Computed values

r2SCAN predicts that PtHgF6 in R-3 has a compression modulus of 38 GPa. WC predicts that Au5Bi in P2/m has a compression modulus of 155 GPa. MACE-MPA-0 (machine-learned potential) gives ordered Sr2AsCl0.5Br0.5 in P-1 (ordered variant in P-1) a compression modulus of 29 GPa. r2SCAN gives BaGa2HfO6 in R-3 a compression modulus of 111 GPa. SevenNet-l3i5 (machine-learned potential) predicts that Ca4Mn4P4CN3 in I4mm has a compression modulus of 94 GPa. PET-MAD-S 1.6 (machine-learned potential) gives HgInGa4Te8 in P-42m a compression modulus of 29 GPa. MACE-MPA-0 (machine-learned potential) gives Ba3Mn2FeO9 in P3m1 (remark: doubtful) a compression modulus of 114 GPa. PET-MAD-S 1.6 (machine-learned potential) predicts that Mg6SnSiNF in F-43m has a compression modulus of 71 GPa. MACE-MPA-0 (machine-learned potential) predicts that ordered Sr0.5Ca0.5Ti2O4 in Amm2 has a compression modulus of 178 GPa. MACE-MPA-0 (machine-learned potential) predicts that Zn3P2O8 in P-1 has a compression modulus of 71 GPa. As measured, LaB6 (Pm-3m) has a bulk modulus of 164 GPa (CaB6 type). PET-MAD-S 1.6 (machine-learned potential) predicts that LaB6 in Pm-3m has a compression modulus of 126 GPa. PBEsol predicts that BaCaMnO4 in I4mm has a compression modulus of 107 GPa. PET-OMat-S (machine-learned potential) predicts that La2PdNiSb2 in P-6m2 has a compression modulus of 78 GPa. PET-OMat-S (machine-learned potential) predicts that LuV4Cu3O12 in Im-3 has a compression modulus of 208 GPa. MACE-MPA-0 (machine-learned potential) predicts that TiHf2TaO8 in C222 (remark: not the ground state) has a compression modulus of 156 GPa. EAM (force field) predicts that Pt2Cu3 in R-3m has a compression modulus of 156 GPa. PBEsol predicts that YS2 in C2/m (in the LuS2 lattice) has a compression modulus of 95 GPa. PET-OMat-S (machine-learned potential) gives CrTi2SiC4 in P3m1 a compression modulus of 169 GPa. PBEsol predicts that Zn4S2SeTe in P3m1 has a compression modulus of 66 GPa. PET-OMat-S (machine-learned potential) gives RuPdSb in F-43m a compression modulus of 149 GPa. PBEsol gives SrPdPb3 in I4mm a compression modulus of 54 GPa. r2SCAN predicts that ordered Ga0.75Al0.25P0.75As0.25 in Pmm2 has a compression modulus of 85 GPa. PBEsol gives FePdNi in I4mm a compression modulus of 206 GPa. Experimentally, TiN (Fm-3m) has a bulk modulus of 292 GPa. SevenNet-l3i5 (machine-learned potential) predicts that TiN in P-6m2 has a compression modulus of 262 GPa.